First-principles data

Al4SeS3 (P3m1)
functional: PET-OMAD-S+D3(BJ) (machine-learned potential)
lowest optical phonon frequency at Γ (imaginary shown as negative): -47.03 1/cm